First-principles data

When MgInIBrCl in Pmmm is calculated with BEEF-vdW (remark: doubtful: the cell and its end members may not have kept one structure), the energy of mixing from MgInBr2Cl and MgInI2Cl in the P4/mmm structure is 4.054 meV/atom.